| formula | symmetry | case | method | remark | result |
|---|---|---|---|---|---|
| h-boron nitride | - | B-H pair (B_{N}–H_{i}), at the measured lattice, charge 0, Cs symmetry | hybrid DFT (HSE06) | - | smallest bond length r(H–B) at the defect centre 1.237 Å |
| reaction Ru(EtCp)(dmpd)(g) + 10 O3(g) → Ru(s) + 14 CO2(g) + 8 H2(g) + 2 H2O(g) | - | dmpd: 2,4-dimethylpentadienyl | RPBE//rev-vdW-DF2 | this method missed its lab check, putting depositions too far uphill | reaction energy without zero-point or thermal corrections -73.50 eV; reaction free energy at 200 °C with each gas at 1 bar -82.48 eV; reaction free energy at 300 °C with each gas at 1 bar -84.14 eV; reaction free energy at 400 °C with each gas at 1 bar -85.80 eV |
| As-doped ZnO (P63mc, 6.25% of Zn sites substituted, 2.6×10²¹ cm⁻³) | - | periodic array of neutral dopants, at the undoped r2SCAN lattice, site symmetry m, no spin-orbit coupling | TASK on r²SCAN geometries | not checked against measurements; the Fermi level is uncertain | Fermi energy measured from the bottom of the conduction band 1.183 eV |
| monoclinic hafnium oxide | P2_1/c | substitutional As impurity at the O site, threefold O site, charge +5, As relaxed off the site, like an interstitial beside a vacancy, no free-carrier scattering, 1e20 defects/cm³, averaged over directions | PBEsol (partly with r²SCAN force constants) + T-matrix and Boltzmann transport | the same calculation in r2SCAN missed its lab check on dopants that give free carriers; the host's anharmonic force constants fit less well than usual | lattice thermal conductivity at 300 K with defect scattering from the mass difference only 12.6 W/m·K |
| a-InGaZnO (In:Ga:Zn = 3:1:1) | - | Ga atom (neighbours O at 1.88, 1.99, 2.03 and 2.06 Å; H at 1.58 Å; nearest metal Zn at 2.92 Å; 1.58 Å from the defect) at an O vacancy holding one H (charge +1; as H on metal; the missing O was bonded to 1 In and 2 Ga; nearest metals Ga at 1.9 Å, Ga at 2.2 Å, In at 2.8 Å, In at 3.4 Å and In at 3.5 Å) | r²SCAN ΔSCF | not checked against measurements; a learned potential made the glass; without the cell's charged background, about 0.2 eV higher per unit of positive charge | Ga 2p BE shift vs. mean Ga BE of the defect-free film -0.34 eV |
| diamond (carbon) | - | substitutional Be, charge +1, spin 3/2, about Td symmetry, nucleus: C with 4 C at 1.53 to 1.55 Å, 3.9 Å from the atom with the most spin, mean of 12 alike | PBEsol on HSE06 geometries | - | A_iso(¹³C) 3.28 MHz; anisotropic ¹³C HFC A_aniso (A∥ = A_iso + 2A_aniso) 1.48 MHz; integrated spin magnetization in the atom's Voronoi volume 0.034 electrons |
| α-cristobalite SiO2(101) at a hydroxyl coverage of 4.9 nm⁻² (one OH per silanol Si) | - | reaction O-H* + InEt3 → O-InEt2* + C2H6 (first ligand exchange), 1.63 nm² cell | r²SCAN+rVV10 | - | vacuum-referenced highest occupied level of the reacted slab once any volatile product has desorbed -5.93 eV; E_LUMO − E_vac of the slab after reaction, with any gaseous byproduct removed -1.38 eV; change in outward dipole moment per cell from the pre-reaction to the post-reaction surface (any gaseous product removed) 0.28 e Å |
| gaseous YCl2(OtBu) | - | name: (tert-butoxo)dichloroyttrium | G0W0@ωB97X-D3(BJ)//ωB97X-D3(BJ) | not checked against measurements | ionization energy of occupied level 19, counted from the highest, degenerate levels grouped 33.8 eV |
| gaseous Ga(OH) | - | name: hydroxogallium | G0W0@ωB97X-D3(BJ)//ωB97X-D3(BJ) | - | ionization energy of occupied level 1, counted from the highest, degenerate levels grouped 9.5 eV |
| gas-phase reaction WHBr4 + H2 → WH2Br3 + HBr | - | - | PW6B95-D3(BJ)//ωB97X-D3(BJ) (ωB97X-V for some structures) | the same calculation in ωB97M-V missed its lab check on activation energies; strong spin-orbit coupling is left out | enthalpy of the doublet transition state relative to the separated reactants at 298 K 86.7 kJ mol⁻¹ |
| diffusion of the O self-interstitial along the (110) twin boundary in monoclinic ZrO2 | - | charge 0 | DD-PBE0 | the same calculation in r2SCAN missed its lab check | segregation energy relative to the same defect in bulk ZrO2 (negative = favourable) -0.41 eV |
| gas-phase reaction Sc(OH)2Br + H2O → Sc(OH)3 + HBr | - | - | ωB97X-D3(BJ) | - | length of the newly formed H–Br bond in the second product 1.42 Å; MBO of the newly formed H–Br bond in product 2 0.99 |
| α-PbO2-type TiO2 with 1 Bi for Ti and 1 F for O in 16 formula units | - | lowest arrangement found, stress-free | HSE06 on r²SCAN+rVV10 geometries | the same calculation in r2SCAN+rVV10 missed its lab check; the rutile cell can't hold a distortion that may lower it; these methods wrongly put other TiO2 phases below rutile; the α-PbO2-type cell's phonons weren't tested | energy relative to rutile -17.3 meV per formula unit |
| clean Cu2O(111) | - | C atom (in C8H21N2Si; bonded to 2 H, N and C; one of 4 alike) of reacted SiH2(NEt2)2 (split into C8H21N2Si (on Cu and O) and H (on Cu)), coverage 0.81 per nm² | HSE06 ΔSCF on r²SCAN+rVV10 geometries | its lab check passed, but had no case like this; another termination may be more stable; the surface is metastable, as it has a lower form; includes a rearrangement of the slab; other products may be lower | binding energy Eb of the carbon 1s level with respect to the vacuum level of the surface without adsorbates (calibrated to one measured line) 291.76 eV |
| gallium nitride (GaN) | - | substitutional Re impurity at the Ga site, charge +3, spin 1/2, about Cs symmetry, nucleus: Ga with 4 N at 1.92 to 2.08 Å, 3.28 Å from the atom with the most spin, mean of 2 alike | r²SCAN on HSE06 geometries | - | ⁶⁹Ga quadrupolar coupling constant CQ 39.9 MHz; integrated spin magnetization in the atom's Voronoi volume 0.012 electrons |
| a-InGaZnO (In:Ga:Zn = 1:4:1) | - | Zn atom (bonded to 5 O at 1.89 to 2.34 Å), defect-free, quenched sample 5 | HSE06 on r²SCAN geometries | such values missed their lab check; a learned potential made the glass | nuclear quadrupole coupling constant C_Q of ⁶⁷Zn -28.0 MHz |
| regular Si-Si bond with added O near the interface of SiO2 on Si0.75Ge0.25(001) strained to Si | - | 1.6 Å into the Si0.75Ge0.25 from interface 1 | hybrid DFT (HSE06) | one site in one model; not checked against measurements | passivation energy referenced to molecular O2 (negative = exothermic, EF at mid-gap of Si0.75Ge0.25) -4.29 eV; passivation reaction energy (negative if exothermic) from H2O, releasing H2 (Fermi level at mid-gap of Si0.75Ge0.25) -1.68 eV |
| hydroxylated hexagonal La2O3(0001), with 10.0 OH per nm² | - | band of the bend of OH bonded to three La (the highest in wavenumber of 3 such; one mode per cell) at the reacting site after the step O-H* + HfCl4 → O-HfCl3* + HCl, 1.2 nm² cell | r²SCAN+rVV10 | such values missed their lab check in r2SCAN+rVV10; one of several forms of this termination; the product may have lower forms | ν̃_harm 698 cm⁻¹; harmonic frequency of the deuterated isotopologue (D replacing H) 516 cm⁻¹ |
| a-In-Zn-O (cation ratio In:Zn = 1:5) | - | O atom (bonded to 2 In and 2 Zn; 3.25 Å from the defect) at an O vacancy (charge 0; the missing O was bonded to 1 In and 3 Zn; nearest metals Zn at 1.7 Å, Zn at 1.7 Å, Zn at 1.7 Å, In at 2.5 Å and In at 3.4 Å) | LAK on r²SCAN geometries | such values missed their lab check; a learned potential made the glass; the sign means little, as η is near 1 | oxygen-17 quadrupolar coupling C_Q 1.67 MHz |
| a-Ga-Zn-O (cation ratio Ga:Zn = 1:2) | - | Zn atom (bonded to 4 O; 3.72 Å from the defect) at interstitial H (charge -1; as H on metal; nearest metals Zn at 1.6 Å, Zn at 1.6 Å, Ga at 3.0 Å, Zn at 3.5 Å and Zn at 3.6 Å) | DFT (r2SCAN) | such values missed their lab check; a learned potential made the glass; usually not the lowest form at this charge; includes a lasting rearrangement of the glass | nuclear quadrupole coupling constant C_Q of ⁶⁷Zn 16.2 MHz; electric field gradient asymmetry parameter 0.79 |
| gas-phase dissociative ionization e⁻ + CoCp(CO)(OH2) → CoCp(CO)⁺ + H2O + 2 e⁻ | - | - | ωB97M-V//ωB97X-D3(BJ) | not checked against measurements; a ground state's spin is unsure | thermodynamic energy threshold E_thr at 0 K 7.50 eV |
| H-terminated Si0.5Ge0.5(100)-(2×1) with one H per dimer atom | - | etch step (*Ge)2(*SiH)Ge• + Br2(g) → (*Ge)2(*SiH)GeBr + Br(g) (the dangling bond taking Br from Br2), 1.22 nm² cell | r²SCAN+rVV10 | its k-points omit Γ, so the gap may be too wide; one random arrangement of the alloy | highest occupied orbital energy of the initial slab on the absolute vacuum scale -4.99 eV; slab LUMO energy vs. vacuum before the reaction step -4.10 eV |
| the aqueous equilibrium [Y(C2H6O7P2)(H2O)7]⁺ ⇌ [Y(C2H5O7P2)(H2O)6] + H2O + H⁺ | - | ligand, in any protonation state: 1-hydroxyethane-1,1-diphosphonate | r²SCAN-D4/SMD//B3LYP-D4 with no outer waters and a literature proton hydration energy | the same calculation in ωB97M-V/SMD missed its lab check; the method's mean absolute error on like measurements is 4.0 log units | dissociation constant (pKa, 25 °C) 3.6 |
| a-InGaZnO (In:Ga:Zn = 2:1:3) | - | O atom (bonded to 4 Zn; 3.35 Å from the defect) at an O vacancy holding two H (charge +2; as one H on metal and a hydroxyl; the missing O was bonded to 2 In and 2 Zn; nearest metals In at 2.1 Å, In at 2.2 Å, Zn at 2.6 Å, Zn at 3.1 Å and Zn at 3.2 Å) | LAK on r²SCAN geometries | such values missed their lab check; a learned potential made the glass | oxygen-17 quadrupolar coupling C_Q -2.46 MHz |